DFT results

At the r2SCAN+rVV10 level, ZrSe2S (P21/m) shows a shear elastic modulus of 23 GPa and a Young's modulus of 59 GPa.

According to DFT (r2SCAN), InAu3Li6 (P2_1/m) has a shear elastic modulus of 19 GPa and a Young's modulus of 49 GPa.